First-principles data

Task: estimate the r2SCAN+rVV10 result for Rb2TiP2 [Ibam] (at 600 K).
Answer: median mean free path of heat-carrying phonons 3.8 nm, v_median of heat-carrying phonons 2.7 km s⁻¹ and median relaxation time of heat-carrying phonons 1.2 ps

Q: What does r²SCAN give for orthorhombic CaLuO(BO3) [Pnma] (at 300 K)?
A: The median mean free path of heat-carrying phonons is 21 nm, the v_median of heat-carrying phonons is 2.6 km s⁻¹ and the median relaxation time of heat-carrying phonons is 7.2 ps.